Within r²SCAN+rVV10, a surface Cu atom (bonded to 9 Cu, and to I of the adsorbate; level with the adsorbate-free surface's top heavy atom; one of 2 alike) beside intact adsorbed CH3I on bare Cu(111) (coverage 1.14 per nm²) is found to have a minimum Cu–Cu bond length of 2.50 angstrom, a maximum Cu–Cu bond length of 2.57 angstrom and a substrate–adsorbate bond distance d(Cu–I) of 2.79 angstrom.